First-principles data

formula  system  theory  remark  result
B(OH)2-OSi(OH)3 + H3O⁺ acid hydrolysis reaction in water (B-O cleavage, borosilicate glass cluster model)  no further explicit waters, etchant at 1 mol/L, associative path  B3LYP-D4/C-PCM  this method missed its lab check; with so few waters the separated reactants lie too high, so the etchant seems too reactive  free-energy increase ΔG at 25 °C between the two states identified by ωB97M-V as setting the barrier 94.1 kJ mol⁻¹
polar o-phase (Pca21) HfO2 containing uncompensated O vacancies at a site concentration of 1.56%  (001) film at -2% biaxial strain, Hf32O63 cell, uniform polarization reversal with the polar and spacer layers swapping roles  HSE06 on r2SCAN+rVV10 geometries  -  calculated bandgap (at the transition state) 2.7 eV